Q: What does HSE06 hybrid DFT give for a carbon atom occupying an oxygen lattice site complexed with an yttrium atom occupying a hafnium lattice site in hafnium oxide [Pca2₁, orthorhombic] (ground-state configuration in each charge state) (remark: the supercell may bias an open shell's anisotropy; not checked against measurements)?
A: The change in formation energy at a hydrostatic volume change of -1.5% (charge 0) is 205 meV, the change in formation energy at a hydrostatic volume change of +1.5% (charge 0) is -203 meV, the change in formation energy at +2% biaxial strain in the (001) plane (charge 0) is -728 meV and the change in formation energy at +1% strain under uniaxial stress along [100] (charge 0) is -132 meV.

Q: What does r²SCAN+rVV10 give for ZrO₂ in the polar orthorhombic Pca2_1 structure with Mg replacing 3.12% of the cations and O vacancies on 1.56% (compensating) and 1.56% (uncompensated) of the O sites (cell and ions relaxed to zero stress, single Zr₃₁MgO₆₂ SQS cell, single-domain state, 1 along the long axis, 3 along P measured from the fluorite phase) (remark: not checked against measurements)?
A: The piezoelectric constant d33 is -3.0 pm/V, the piezoelectric constant d31 is -1.6 pm/V, the piezoelectric constant d32 is -3.0 pm/V, the piezoelectric constant d15 is -2.5 pm/V, the piezoelectric constant d24 is 9.5 pm/V and the piezoelectric constant d33,f of a clamped film (along c) is -4.54 pm/V.